Computed values

formula; space group; functional; result
FeScF₆; Fm3̄m, No. 225; r2SCAN+U; effective mass of electrons 19.00 m_0
SrNiSi; Pnma, No. 62; DFT (r2SCAN); "nearest-neighbour Ni–Si distance 2.21 Å; nearest-neighbour Sr–Ni distance 2.98 Å"
ScIr₂Al; P4/mmm, No. 123; DFT (r2SCAN); "magnitude of the Al quadrupole coupling constant 3.30 MHz; position of the highest-frequency peak in the aluminum NQR spectrum 0.991 MHz"
C₂₈H₂₆Mn₂N₄O₁₀; P1̄, No. 2; r2SCAN+rVV10; "average QTAIM charge of N -1.36 e; average QTAIM charge of H 0.17 e; average QTAIM charge of Mn 1.54 e; average QTAIM charge of C 0.39 e; average QTAIM charge of O -1.29 e"
BaMgRu2O8; P-3; DFT (r2SCAN); "dE_g/dP 19.5 meV/GPa; calculated volume deformation potential of the band gap aV -0.42 eV; calculated dE_g^dir/d ln V 0.07 eV; d(log moment)/d(log volume) 0.08; bulk modulus B 21.4 GPa"
Ni₃Rh₃Ir₂; C2/m, No. 12; DFT (r2SCAN); "ωp 4.77 eV; root-mean-square Fermi velocity 3.04 ×10⁵ m/s; ρ0 × λ 7.38 ×10⁻¹⁶ Ω m²; minimum plasma frequency 4.36 eV; maximum plasma frequency 5.39 eV; resistivity–mean free path product along the best axis 6.15 ×10⁻¹⁶ Ω m²"
Sr₂Ir₂CuSi₃; Amm2, No. 38; DFT (r2SCAN); "interband contribution to ε2 at 0.5 eV 30; interband contribution to ε2 at 0.75 eV 20; interband contribution to ε2 at 1 eV 20; interband contribution to ε2 at 1.25 eV 21; interband contribution to ε2 at 1.5 eV 26; interband contribution to ε2 at 2 eV 15"
SrFeCr₂O₈; C2/m, No. 12; r2SCAN+U; "C44 20.1 GPa; C55 27.0 GPa; C66 27.9 GPa; C15 15.3 GPa; C25 -11.8 GPa; C35 1.0 GPa"
IrPtAl₂; P4/mmm, No. 123; DFT (r2SCAN); "N(EF) with SOC 0.31 per eV per atom; cohesive energy Ec including the spin-orbit interaction 5.63 eV/atom"
NaBeAsO4; I-4; DFT (r2SCAN); effective mass of electrons 0.54 m_0
KMnScF₆; P3̄1c, No. 163; r2SCAN+U; Mn magnetic moment 4.28 μB
Heusler Ir₂MnGa; -; DFT (r2SCAN); Mn-site μ_spin magnitude (incl. SOC) 3.76 μB
Cs₃ZnBr₅; I4/mcm, No. 140; r2SCAN+rVV10; "B/G ratio 1.70; P-wave velocity VP 2.47 km/s; transverse wave speed cT 1.42 km/s; Debye-averaged speed of sound 1.57 km/s; Debye temp. 140 K; minimum lattice thermal conductivity 0.26 W/m·K"
K2Ag2PuS4; C2/m; DFT (r2SCAN); effective mass of electrons 7.10 m_0
BaAg₂S₂; I4₁/amd, No. 141; r2SCAN+rVV10; "m*_DOS (electrons) 1.0 m_0; 300 K effective density of conduction-band states NC 2.5e+19 cm^-3; energy separation to the next conduction band 0.00 eV; effective mass of a hole (m*h) 0.75 m_0; hole DOS effective mass 1.5 m_0; effective density of states at the valence band edge at 300 K 4.7e+19 cm^-3"
Cs2CaCdBi2; P-4m2; r2SCAN+rVV10; "in-plane electron effective mass m*ab 0.10 m_0; electron effective mass along c 0.24 m_0"
Mg₂AlPaS₆; R3, No. 146; DFT (r2SCAN); "nearest-neighbour Al–S distance 2.43 Å; nearest-neighbour Mg–S distance 2.53 Å; nearest-neighbour Pa–S distance 2.63 Å"
Sr(OH)I·4H2O; P-1; r2SCAN+rVV10; ΔEf -1.3 eV/atom
RbBe2RhF8; R-3m; r2SCAN + spin-orbit coupling; "valence-band spin-splitting energy 0.00 meV; valence-band spin-splitting strength αv 0.00 eV Å; spin-splitting energy ΔE (CB) 0.00 meV; spin-splitting coefficient α for conduction electrons 0.00 eV Å"
MgPd₂In; P4/mmm, No. 123; DFT (r2SCAN); ΔEf -0.7 eV/atom
MoPd₃; R3̄m, No. 166; DFT (r2SCAN); "lightness (L*) 87; color coordinate a* 0.00; b* value 1; CIELAB chroma C* 1"
Rb₂K₃RuO₆; C2/m, No. 12; DFT (r2SCAN); calculated Eg 0.1 eV
Y3NiGa2; Pnma; DFT (r2SCAN); "gallium 4p occupation number per atom 2.6; Ga 4p-band center vs. EF (occupied states) -1.68 eV"
NaIn₂CrCl₆; P2₁/c, No. 14; r2SCAN+U+rVV10; cell volume per atom 25 A^3/atom